DFT results

When Y3Pd2Si3 (space group P21/m) is calculated with r2SCAN, the lattice constant a is 4.255 Å, the lattice constant b is 14.19 Å and the lattice constant c is 5.623 Å.
When Na2ScCrSe4 (space group P2/m) is calculated with PBEsol+DMFT, the largest lasting moment of a d shell in the paramagnet is 3.264 μB and the largest instantaneous moment of a d shell is 3.455 μB.
We ran AM05 on V$_5$InC$_2$ (vanadium indium carbide) (space group Immm) and found that its calculated band gap is 0.0 eV.
We ran r²SCAN+rVV10 on the (101) surface of Tl2SeBr6 (space group I4/m) (5.9 Å film) (remark: doubtful: it includes the strain energy of another functional's geometry) and found that its surface energy is 0.1 J/m2.